According to LDA+SOC, CaScS2 in P6_3/mmc, no. 194 (on the lattice of CaYS2) has a density of states within about 0.2 eV of the Fermi level of 0.514 states/eV per atom.
Experimentally, Si (Fd-3m) has a smallest direct gap of 3.43 eV (0 K, at zone centre). At the HSE12s level, Si in C2/m shows a theoretical smallest direct gap of 1.062 eV.
According to PET-OMAD-S (machine-learned potential), AgAlC4P2N2 in Cmm2, no. 35 has a volume of 27.3 Å³ per atom.
At the HSE06+D3(BJ) level, ZrTiSnS6 in P3m1 shows a formation energy of -1.30 eV per atom.
According to PBEsol+D3(BJ), AuGaS2 in P42/m (remark: doubtful: it relaxed to a cell whose proportions differ from the given one's by over 8%) has a theoretical smallest direct gap of 2.761 eV.
According to LAK, CaBO3 in P1, no. 1 (remark: doubtful) has a hole mass (harmonic mean over directions) of 2.780 m_e.
According to PET-OMAD-S (machine-learned potential), CaMgPt2Al in I-4m2, no. 119 has an elastic constant C44 of 26.70 GPa, a Poisson's ratio (Hill average) of 0.370, a longitudinal speed of sound in a polycrystal of 3.934 km/s, a transverse speed of sound in a polycrystal of 1.786 km/s and an elastic Debye temperature of 223.8 K.
At the PBEsol+DMFT level, BaRh2Mg3 in P6/mmm shows a theoretical band gap of 0.00 eV.
At the r²SCAN level, Zn4HgS5 in R3m shows a density of 4.987 g/cm³, a mean distance to the nearest neighbour of 2.347 Å, a lattice constant a of 3.868 Å, a lattice constant c of 47.99 Å and a mean distance from the Zn site to its 4 nearest neighbours of 2.349 Å.
According to PBEsol, zinc metasilicate in R3c, no. 161 has an elastic Debye temperature of 831.4 K.
At the r²SCAN level, hafnium zirconate in Pmn2_1, no. 31 (+3% uniaxial strain along [100], other dimensions held) shows a theoretical band gap of 3.89 eV.
At the r²SCAN level, Ge3Si5 in R3m, no. 160 (on the lattice of Sn3Si5) shows a mean distance to the nearest neighbour of 2.532 Å and a mean distance from the Ge site to its 4 nearest neighbours of 2.553 Å.
At the r²SCAN level, HfZr3Ta4N4 in I4mm, no. 107 shows a volume of 14.4 Å³ per atom.
According to GAM, CsCdCl2Br in P4/mmm, no. 123 has a mean electronic relative permittivity of 3.372, a long-wavelength refractive index (mean over directions) of 1.836 and a birefringence (extraordinary less ordinary index) of 0.067.
According to r²SCAN, SrPtZn in P6_3/mmc, no. 194 has a density of 8.211 g/cm³, a mean distance to the nearest neighbour of 2.781 Å, a lattice constant a of 4.365 Å, a lattice constant c of 8.531 Å and a mean distance from the Sr site to its 12 nearest neighbours of 3.302 Å.
According to WC, B2 IrAl in Pm-3m (+2.25% biaxial strain in the (110) plane) has a lowest optical phonon at the zone centre (negative if imaginary) of 236.7 cm⁻¹.
At the SevenNet-0 (machine-learned potential) level, BaBiAs in P2_1/m, no. 11 (remark: doubtful) shows a volume of 34.4 Å³ per atom.
According to r²SCAN, ZrAu in P4/mmm, no. 123 has a resistivity times mean free path, ρλ (in the basal plane) of 5.640 10⁻¹⁶ Ω m² and a resistivity times mean free path, ρλ (along c) of 8.095 10⁻¹⁶ Ω m².
According to HSE12s, Mg2RuIn in P63/mmc has a density of states within about 0.2 eV of the Fermi level of 0.471 states/eV per atom.
According to LDA, TaIr in P4/mmm, no. 123 (+1.5% uniaxial strain along [100], other dimensions held) (remark: without LO-TO splitting) has a highest zone-center phonon frequency of 180 cm⁻¹.
According to HLE16, SrAcGaO4 in I4mm, no. 107 has a mean electronic relative permittivity of 3.811, a long-wavelength refractive index (mean over directions) of 1.952 and a birefringence (extraordinary less ordinary index) of 0.016.
According to r²SCAN, ScTa3 in P6_3/mmc, no. 194 has a density of states within about 0.2 eV of the Fermi level of 0.975 states/eV per atom.
According to PET-OMat-S (machine-learned potential), Cd2SeTe in I-42d has a formation energy of -0.54 eV per atom.
At the PBEsol level, Zr6Ge2Al in P-62m, no. 189 shows a shear modulus (Hill average) of 54.70 GPa, a Young's modulus (Hill average) of 142.3 GPa, an elastic constant C11 of 191.6 GPa, an elastic constant C12 of 84.21 GPa, an elastic constant C13 of 92.25 GPa and an elastic constant C33 of 156.1 GPa.
At the HSE06 level, NaAgAl2S4 in I-4, no. 82 (-1% biaxial strain in the (001) plane) shows a lattice constant a of 5.891 Å, a lattice constant c of 10.15 Å, a density of 2.950 g/cm³, a mean distance to the nearest neighbour of 2.353 Å, a shortest distance from Na to its first shell of neighbours of 2.689 Å and a longest distance from Na to its first shell of neighbours of 2.689 Å.
At the r²SCAN level, K3ZnF6 in P-1, no. 2 (+3% biaxial strain in the (001) plane, other dimensions held) shows a lowest optical phonon at the zone centre (negative if imaginary) of 39.70 cm⁻¹.
At the HISS level, Ca3In6BiSb2 in C2/m, no. 12 shows a theoretical band gap of 0.00 eV.
At the LAK level, La2Pd2SiAs in P-6m2, no. 187 shows a theoretical band gap of 0.00 eV.
At the HSE06 level, Mg2NbIn in P4/mmm, no. 123 shows a formation energy of -0.01 eV per atom.
According to PBEsol, Cd5Hg2S6Se in Imm2, no. 44 (-1% uniaxial strain along [100]) has a volume of 25.3 Å³ per atom.
According to HSE06, Sn8PbGe in P4/m, no. 83 has a formation energy of 0.19 eV per atom.
According to M06-SX, NaZnSeH in R-3m, no. 166 (-0.75% biaxial strain in the (11-20) plane) has a theoretical smallest direct gap of 3.671 eV.